TiZrHf2O8 (I-42m, #121), +1% biaxial strain in the (001) plane by DFT-PBE -> energy relative to the unstrained cell 3.179 meV/atom, mean in-plane stress, positive in tension 4.844 GPa
Sn2GeSi (Pmm2, #25), +0.5% uniaxial strain along [001] by DFT-PBE -> energy relative to the unstrained cell 0.133 meV/atom, uniaxial stress, positive in tension 0.305 GPa
NbSi5C6 (P3m1, #156), +1.6% biaxial strain in the (0001) plane by PET-OMat-S (machine-learned potential) -> energy relative to the unstrained cell 7.728 meV/atom, mean in-plane stress, positive in tension 6.934 GPa
GeSi2N4 (Pm, #6), +2% uniaxial strain along [010], other dimensions held by GFN1-xTB (tight binding) -> energy relative to the unstrained cell 4.855 meV/atom, uniaxial stress, positive in tension 6.525 GPa
PtNiPdFe (P4/mmm, #123), +1.2% biaxial strain in the (001) plane by MACE-MPA-0 (machine-learned potential) -> energy relative to the unstrained cell 2.841 meV/atom, mean in-plane stress, positive in tension 2.675 GPa
1T-HfSe2 (P-3m1), +2.25% shear strain between [11-20] and [0001] by PET-MAD-S 1.6+D3(BJ) (machine-learned potential) -> energy relative to the unstrained cell 0.399 meV/atom, shear stress 0.186 GPa
Al2YLaO6 (I-42m, #121), +1.6% uniaxial strain along [100], other dimensions held by DFT-PBE -> energy relative to the unstrained cell 2.526 meV/atom, uniaxial stress, positive in tension 5.008 GPa
Hg3S2Te (C2), +3.6% biaxial strain in the (100) plane by PET-OMat-S+D3(BJ) (machine-learned potential) -> energy relative to the unstrained cell 8.343 meV/atom, mean in-plane stress, positive in tension 1.306 GPa
lead tetrafluorostannate (PbSnF4) (C2221, #20), +1% biaxial strain in the (010) plane by PET-OMAD-S (machine-learned potential) -> energy relative to the unstrained cell 0.905 meV/atom, mean in-plane stress, positive in tension 0.808 GPa
SiGe5N8 (Pm), -1% biaxial strain in the (010) plane by PET-OMAD-S+D3(BJ) (machine-learned potential) -> energy relative to the unstrained cell 3.127 meV/atom, mean in-plane stress, positive in tension -4.258 GPa
Ba3GeO5 (I4/mcm, #140), +1% biaxial strain in the (001) plane by rigid-ion Morse (force field) -> energy relative to the unstrained cell 0.914 meV/atom, mean in-plane stress, positive in tension 0.820 GPa
Ge3Si3N8 (Pm, #6), +0.8% biaxial strain in the (010) plane by DFT-PBEsol -> energy relative to the unstrained cell 2.035 meV/atom, mean in-plane stress, positive in tension 3.745 GPa